Simulation summary

Within PBE+D3(BJ), Ta₂Mo₂S₅Se₃ in Pm is found to have a min. Ta–1NN distance of 2.430 angstrom and a longest Ta bond length in the first coordination shell of 2.587 angstrom.